Computed values

1. ordered SnS0.5Se1.5 [No. 164]: r²SCAN (remark: doubtful) electronic DOS in a window of about ±0.4 eV centered on the Fermi energy 0.352 states/eV per atom